Calculated properties

When CsAg4Pb3Cl12 in R32 is calculated with r²SCAN+rVV10, the DOS at the Fermi level (SOC included) is 0.41 per eV per atom.

We ran r²SCAN+rVV10 on TaCo2Se3 in P2_1/m and found that its DOS at the Fermi level (SOC included) is 0.04 per eV per atom.

We ran r2SCAN on Ga2IrLa5 in Pbam and found that its DOS at the Fermi level (SOC included) is 0.86 per eV per atom.

We ran r2SCAN on ordered Hf0.25Zr0.75Fe in P4/mmm and found that its DOS at the Fermi level (SOC included) is 0.41 per eV per atom and its E_coh with spin-orbit coupling is 5.21 eV/atom.

We ran r2SCAN on NiCoFeTa in Pmmm and found that its DOS at the Fermi level (SOC included) is 0.33 per eV per atom and its E_coh with spin-orbit coupling is 5.44 eV/atom.

When Np2PaRb3Te6 in C2/m is calculated with r²SCAN+rVV10, the DOS at the Fermi level (SOC included) is 0.50 per eV per atom.

We ran r2SCAN on ordered Hf2In0.5Al0.5C in P-3m1 and found that its DOS at the Fermi level (SOC included) is 0.26 per eV per atom.

When ordered Rb0.5K0.5AlSn in P4mm is calculated with r2SCAN, the DOS at the Fermi level (SOC included) is 0.15 per eV per atom.

We ran r2SCAN on BaAsTeO6 in P312 and found that its DOS at the Fermi level (SOC included) is 0.30 per eV per atom.

We ran r2SCAN on SnAgCa2 in Fm-3m and found that its DOS at the Fermi level (SOC included) is 0.50 per eV per atom.

When La4GaSn3 in Pmm2 is calculated with r2SCAN, the DOS at the Fermi level (SOC included) is 0.51 per eV per atom.

When PtBi2Te in Pnma is calculated with r²SCAN+rVV10, the DOS at the Fermi level (SOC included) is 0.30 per eV per atom.